First-principles data

| crystal | case | theory | bond length from Co to the ligand's sulfuryl O [Å] | bond length from Co to hydroxide [Å] | shortest bond length from Co to water [Å] | longest bond length from Co to water [Å] |
|---|---|---|---|---|---|---|
| aqueous [Co(SO$_{4}$)(OH)(H$_{2}$O)$_{4}$] complex | octahedral, singlet, ligand bound by 1 sulfuryl O; ligand, in any protonation state: sulfate | B3LYP-D4/C-PCM with no outer waters | 1.904 | 1.842 | 1.925 | 1.981 |